## dried amorphous SiO$_2$ substrate with exposed, strained silicon sites and 1.4 × 10¹⁴ free OH groups per cm², surface Si atom (bonded to 4 O; 1.1 Å below the surface's top heavy atom; one of 8 alike)
r²SCAN ΔSCF on r²SCAN+rVV10 geometries results
remark: its lab check passed, but had no case like this; one small patch, and a learned potential made the glass; the surface is metastable, as it has a lower form
Si 2p3/2 CEBE (vs. vacuum, calibrated to one measured line): 109.34 eV
Si 2p3/2 chemical shift referenced to the substrate's own Si 2p3/2 line: 0.53 eV
initial-state Si 2p3/2 chemical shift referenced to the substrate signal: 0.42 eV
ΔBE_final(Si 2p3/2) vs. substrate peak: 0.11 eV